Calculated properties

[r²SCAN+rVV10] P-6m2 LiPd(0001) on Fd-3m TiW(100) [bcc (100)]: ideal work of separation (W_sep) = 4.04 J/m2, shortest distance across the interface = 2.49 Å, V_CPD = 1.42 eV
[r²SCAN+rVV10 with HSE06 band edges] orthorhombic LaOS(201)/cubic InAs(110) stack: valence band offset of LaOS with respect to InAs = -0.53 eV, conduction band offset of LaOS with respect to InAs = 1.69 eV
[r²SCAN] ErPt2 deposited on GaN(000-1): interface energy = 1.31 J/m2
[r²SCAN+rVV10 with HSE06 band edges] Cmcm CaAg(010) on I222 Ag2BaSnSe4(010) (remark: this method failed a lab check: a barrier's change between two metals on one substrate): n-type Schottky barrier height = 0.04 eV, p-type Schottky barrier height = 0.84 eV
[r²SCAN+rVV10] I23 Bi12SiO20(110) on P-3m1 Ag2BaS2(10-11): ideal work of separation (W_sep) = 0.77 J/m2, shortest distance across the interface = 2.34 Å, potential step due to the interface dipole = 0.19 eV
[r²SCAN+rVV10 with HSE06 band edges] orthorhombic BiNbO4(010)/orthorhombic AlGaN2(100) [wurtzite (11-20)] stack: valence band offset of BiNbO4 with respect to AlGaN2 = -1.64 eV, conduction band offset of BiNbO4 with respect to AlGaN2 = -1.89 eV
[r²SCAN+rVV10] tetragonal V8N(210) on hexagonal Ba4Ta2O9(10-12) (remark: this method failed a lab check: work of separation): ideal work of separation (W_sep) = 1.56 J/m2
[r²SCAN+rVV10] In(101) on Sc-ended ScB2(11−21) (aluminium diboride structure): separation work = 1.90 J/m2, work of adhesion (capped at twice the metal surface energy) = 1.03 J/m2, equilibrium wetting angle θ_eq = 0 °, equilibrium interfacial distance d_0 = 1.92 Å
[r²SCAN+rVV10] P-6m2 NbN(10-10) on P-3m1 La2O2Se(01-11) (remark: this method failed a lab check: work of separation): ideal work of separation (W_sep) = 0.74 J/m2
[r²SCAN+rVV10] cubic Rh(110) on trigonal Si3N4(10-10) (remark: this method failed a lab check: work of separation): ideal work of separation (W_sep) = 3.06 J/m2
[r²SCAN] crystalline TaTi on amorphous Al2O3 with 4.5 O/nm² between them (remark: a learned potential made the glass; this method failed its lab check): WF_eff = 3.870 eV
[r²SCAN+rVV10] cubic BaZrO3(100) on cubic VN(100) (remark: carriers leaked into the film; an idealized interface; this method failed its lab check): reciprocal of the frozen-ion interface capacitance per unit area = -0.5 m²/F, clamped-ion equivalent oxide thickness change ΔEOT = -0.2 Å
[r²SCAN] NiSi(001)/Si(001) interface with Ir substituted for Ni, 1.12×10¹⁴ per cm² (remark: the contact is strongly strained; an idealized interface; this method failed its lab check): energy difference ΔE for Si-site substitution in bulk-like Si, measured from the main interface site = 2.13 eV, E_rel (replacing Ni, NiSi atomic layer 3, ref. main interface site) = 0.05 eV, E(Ni site, 4th atomic layer of NiSi) − E(main interface site) = 0.00 eV, E(Ni site, bulk NiSi) − E(main interface site) = 0.09 eV
[r²SCAN+rVV10 with HSE06 band edges] cubic Ag(111)/monoclinic Cu2GeS3(010) (remark: this method failed a lab check: a barrier's change between two metals on one substrate): n-type Schottky barrier height = 0.57 eV, p-type Schottky barrier height = 0.66 eV
[r²SCAN] Sn_Ge or Sn_Si at the interface between Si and the Si0.75Ge0.25(001) substrate, 1.66×10¹⁴ per cm² (remark: the alloy is an ordered stand-in): E(Si site, bulk Si0.75Ge0.25) − E(main interface site) = 0.01 eV, E(Ge site, bulk Si0.75Ge0.25) − E(main interface site) = 0.02 eV, E(Si site, 6th atomic layer of Si0.75Ge0.25) − E(main interface site) = 0.01 eV, E_rel (replacing Ge, Si0.75Ge0.25 atomic layer 3, ref. main interface site) = 0.01 eV, E(Ge site, 2nd Si0.75Ge0.25 atomic layer) − E(main interface site) = 0.01 eV, energy of the Si-site substitutional defect in the first atomic layer on the Si0.75Ge0.25 side, relative to the primary interface site = 0.00 eV
[HSE06 + SOC] In0.5625Al0.4375As0.875Sb0.125/Al0.875Ga0.125As0.3125Sb0.6875 interface, strained to InAs0.3125P0.6875 (001): conduction band offset of Al0.875Ga0.125As0.3125Sb0.6875 with respect to In0.5625Al0.4375As0.875Sb0.125 = 0.642 eV, valence band offset of In0.5625Al0.4375As0.875Sb0.125 with respect to Al0.875Ga0.125As0.3125Sb0.6875 = -0.256 eV, calculated bandgap of In0.5625Al0.4375As0.875Sb0.125 = 1.030 eV, calculated bandgap of Al0.875Ga0.125As0.3125Sb0.6875 = 1.416 eV
[r²SCAN+rVV10] monolayer PtS2 on Td-WTe2: energy per unit area to separate the interface into unrelaxed slabs = 0.308 J/m2, monolayer–substrate separation = 3.111 Å, contact work function = 4.686 eV, vacuum level change (sheet-covered minus bare surface) = 0.236 eV
[r²SCAN+rVV10] cubic Ta(110) on cubic CaF2(111) (remark: this method failed a lab check: work of separation): ideal work of separation (W_sep) = 0.59 J/m2
[r²SCAN+rVV10] orthorhombic SrHfO3(010) on hexagonal WN(10-12) (remark: an idealized interface; this method failed its lab check): reciprocal of the frozen-ion interface capacitance per unit area = -1.5 m²/F, clamped-ion equivalent oxide thickness change ΔEOT = -0.5 Å
[r²SCAN+rVV10 with HSE06 band edges] cubic Ba3SnO(110)/orthorhombic Sc2Se3(001) (remark: this method failed a lab check: a barrier's change between two metals on one substrate): n-type Schottky barrier height = 0.16 eV, p-type Schottky barrier height = 1.09 eV
[r²SCAN+rVV10 with HSE06 band edges] monoclinic ZrTe3(001)/orthorhombic ScAlO3(100) (remark: this method failed a lab check: a barrier's change between two metals on one substrate): n-type Schottky barrier height = 4.08 eV, p-type Schottky barrier height = 2.45 eV
[r²SCAN+rVV10] rhombohedral KSmS2(0001) on monoclinic V2O5(001): ideal work of separation (W_sep) = 0.60 J/m2, shortest distance across the interface = 2.60 Å, potential step due to the interface dipole = -4.93 eV
[r²SCAN with HSE06 band edges] Ta2Si deposited on β-Ga2O3(001) (remark: this method failed its lab check): n-type Schottky barrier height = 0.11 eV, p-type Schottky barrier height = 4.08 eV
[r²SCAN+rVV10 with HSE06 band edges] ZrS3/GeI2 bilayer: conduction band offset of ZrS3 with respect to GeI2 = -1.023 eV
[r²SCAN+rVV10] orthorhombic HfSi(210) on orthorhombic Sr2Sn(100): shortest distance across the interface = 2.92 Å, potential step due to the interface dipole = 2.05 eV
[r²SCAN+rVV10] Ir(111) on Si-ended La2SiO5(010) (X1 oxyorthosilicate structure) (remark: this method failed a lab check: a work of adhesion's change between two substrates): separation work = 1.10 J/m2, work of adhesion (capped at twice the metal surface energy) = 1.10 J/m2, equilibrium wetting angle θ_eq = 128 °
[r²SCAN+rVV10] Fm-3m GeTe(100) on Imma Zn2SnO4(001) [spinel (100)]: ideal work of separation (W_sep) = 1.26 J/m2, shortest distance across the interface = 1.84 Å, potential step due to the interface dipole = 0.19 eV
[a dielectric-dependent hybrid + SOC] β-Ga1.75Al0.25O3/β-Al0.5In0.25Ga1.25O3 interface, strained to β-Al0.5In0.25Ga1.25O3 (001): conduction band offset of β-Al0.5In0.25Ga1.25O3 with respect to β-Ga1.75Al0.25O3 = 0.020 eV, calculated bandgap of β-Ga1.75Al0.25O3 = 5.149 eV, calculated bandgap of β-Al0.5In0.25Ga1.25O3 = 5.105 eV
[HSE06 + SOC] Ga0.6875In0.3125As/InP0.5As0.5 interface, strained to InP (110): conduction band offset of InP0.5As0.5 with respect to Ga0.6875In0.3125As = 0.173 eV, valence band offset of Ga0.6875In0.3125As with respect to InP0.5As0.5 = 0.150 eV, calculated bandgap of Ga0.6875In0.3125As = 0.537 eV, calculated bandgap of InP0.5As0.5 = 0.860 eV
[r²SCAN+rVV10 with HSE06 band edges] orthorhombic ZrSi2(010)/cubic CdS(100) (remark: this method failed a lab check: a barrier's change between two metals on one substrate): n-type Schottky barrier height = 0.08 eV, p-type Schottky barrier height = 2.03 eV
[r²SCAN+rVV10] Pm-3m TmMg(110) on I-42d AgInSe2(101) (remark: this method failed a lab check: work of separation): ideal work of separation (W_sep) = 2.19 J/m2
[r²SCAN+rVV10] Bi2Se3 monolayer on an Al(111) electrode: energy per unit area to separate the interface into unrelaxed slabs = 0.506 J/m2, monolayer–substrate separation = 2.833 Å, contact work function = 4.136 eV, vacuum level change (sheet-covered minus bare surface) = 0.463 eV